compound	symmetry	method	remark	result
Ba2FeInO6	Fm-3m, cubic	TASK	not the ground state	density of states within about 0.2 eV of the Fermi energy 0.259 states/eV per atom; near-E_F spin polarization -22.01 %; maximum local spin moment 2.980 μ_B
InAl4As4Sb	R3m, rhombohedral	DFT (LDA)	-	softest optical mode frequency at q = 0 (negative if unstable) 36.94 1/cm